At the r2SCAN level, Sc5Hf3(10-10) (P-6m2) shows an adsorption energy of whole CH4 in r2SCAN of -0.21 eV.
According to r2SCAN, IrPt4Cu9Ga2(221) (P4/mmm) has an adsorption energy of whole CH4 in r2SCAN of -0.08 eV.
At the r2SCAN level, La3Zn3As3N2(101) (P21/m) shows an adsorption energy of whole CH4 in r2SCAN of -0.16 eV.
According to r2SCAN, HoCoSi(101) (Pnma) has an adsorption energy of whole CH4 in r2SCAN of -0.29 eV.
According to r2SCAN, the (11-20) surface of LiIrCuZn3 (P3m1) has an adsorption energy of whole CH4 in r2SCAN of -0.11 eV.
At the r2SCAN level, ScRhZrRuTe2(10-1) (P21/m) shows an adsorption energy of whole CH4 in r2SCAN of -0.31 eV.
According to r2SCAN, YNiGe(112) (I41md) has an adsorption energy of whole CH4 in r2SCAN of -0.18 eV.
At the r2SCAN level, ScNiGa2(010) (Cmcm) shows an adsorption energy of whole CH4 in r2SCAN of -0.27 eV.
At the r2SCAN level, Ca3GeO(100) (Pnma) shows an adsorption energy of whole CH4 in r2SCAN of -0.13 eV.
At the r2SCAN level, AlVO3(01-12) (R-3) shows an adsorption energy of whole CH4 in r2SCAN of -0.29 eV.
At the r2SCAN level, Mg2RhV3O8(02-21) (R-3m) shows an adsorption energy of whole CH4 in r2SCAN of -0.34 eV.
According to r2SCAN, MgTa2O6(100) (P42/mnm) has an adsorption energy of whole CH4 in r2SCAN of -0.13 eV.
According to r2SCAN, Na2ScRhSi4O12(110) (P2/c) has an adsorption energy of whole CH4 in r2SCAN of -0.41 eV.
According to r2SCAN, the (010) surface of Zn6ScTi2O4N5 (Cmc21) has an adsorption energy of whole CH4 in r2SCAN of -0.39 eV.
At the r2SCAN level, the (10-10) surface of hexagonal BaAl2O4 (P63) shows an adsorption energy of whole CH4 in r2SCAN of -0.28 eV.
According to r2SCAN, Ni6IrZn3Al2(001) (P1) has an adsorption energy of whole CH4 in r2SCAN of -0.08 eV.
According to r2SCAN, NiB(010) (Cmcm) has an adsorption energy of whole CH4 in r2SCAN of -0.06 eV.
According to r2SCAN, the (0001) surface of Rh5Ge3 (P-3m1) has an adsorption energy of whole CH4 in r2SCAN of -0.39 eV.
At the r2SCAN level, Ag2HgSnTe3S(010) (Cm) shows an adsorption energy of whole CH4 in r2SCAN of -0.12 eV.
At the r2SCAN level, SnIr2Te2S(001) (P21) shows an adsorption energy of whole CH4 in r2SCAN of -0.16 eV.
At the r2SCAN level, TbIrGa(210) (Pnma) shows an adsorption energy of whole CH4 in r2SCAN of -0.26 eV.
According to r2SCAN, the (100) surface of LiMgScNb6O11 (P21/m) has an adsorption energy of whole CH4 in r2SCAN of -0.40 eV.
According to r2SCAN, HfNi12In2Ga13(101) (I-4m2) has an adsorption energy of whole CH4 in r2SCAN of -0.15 eV.
According to r2SCAN, the (021) surface of Ba4Zn5As4O3 (C2221) has an adsorption energy of whole CH4 in r2SCAN of -0.17 eV.
According to r2SCAN, Ni3Pt4(0001) (R3) has an adsorption energy of whole CH4 in r2SCAN of -0.09 eV.
At the r2SCAN level, Ba2V2O5(102) (P4/mmm) shows an adsorption energy of whole CH4 in r2SCAN of -0.19 eV.
According to r2SCAN, Pd4Se(112) (P-421c) has an adsorption energy of whole CH4 in r2SCAN of -0.14 eV.
At the r2SCAN level, MgRhVO4(121) (Imma) shows an adsorption energy of whole CH4 in r2SCAN of -0.30 eV.
At the r2SCAN level, the (0001) surface of ScNb3O6 (P6322) shows an adsorption energy of whole CH4 in r2SCAN of -0.41 eV.
According to r2SCAN, Ba2ZnN2(110) (I4/mmm) has an adsorption energy of whole CH4 in r2SCAN of -0.15 eV.
According to r2SCAN, Sr10GaGe5(112) (I422) has an adsorption energy of whole CH4 in r2SCAN of -0.16 eV.
According to r2SCAN, the (11-21) surface of DyRhIn (P-62m) has an adsorption energy of whole CH4 in r2SCAN of -0.18 eV.